Computed values

- pyrite iron(II) disulfide (Pa3̄, no. 205): DFT-r2SCAN unit-cell edge length a 5.403 Å; vs experimental value: a = 5.417 Å (pyrite)
- ZnTe (F-43m): DFT-HSE06 unit-cell edge length a 6.145 Å; vs experimental value: a = 6.089 Å
- rock-salt AgBr (Fm-3m): DFT-HSE06 unit-cell edge length a 5.838 Å; vs experimental value: a = 5.77 Å (sodium chloride structure, 298 K)
- B3 magnesium sulphide: B3LYP unit-cell edge length a 5.701 Å; vs experimental value: a = 5.62 Å (zincblende)